Benchmark for half-Heusler MgNiBi (F-43m)

### Lattice constant a
| source | value | notes |
|---|---|---|
| DFT (PBEsol) | 6.177 Å | calculated |
| DFT (PBE) | 6.276 Å | calculated |
| measured | 6.162 Å | MgAgAs type |
| measured | 6.166 Å | cubic fluorite-like |
| measured | 6.15 Å | C1 |